Within r2SCAN on HSE06 geometries, a Ca dopant on a Sn site (CaSn) in tetragonal rutile SnO$_{2}$ (charge -1, spin 1/2, about Cs symmetry, nucleus: Sn with 6 O at 1.99 to 2.12 Å, 2.12 Å from the atom with the most spin) (remark: the isotropic part lacks core polarization) is found to have an isotropic ¹¹⁹Sn hyperfine coupling a of 148 MHz and an axial ¹¹⁹Sn hyperfine coupling b (A∥ = a + 2b) of 4.73 MHz.